crystal & symmetry & case & theory & remark & result \\
\hline
HfTa3O8 & C2/m & - & PBEsol & - & average distance between Ta and its 6 nearest neighbours 2.041 Å \\
SnCd2Se2Te & P-3m1 & (11-20) slab, 8.3 Å thick film & LDA & doubtful & electronic density of states near the Fermi level (within about 0.2 eV) 0.094 states/eV per atom \\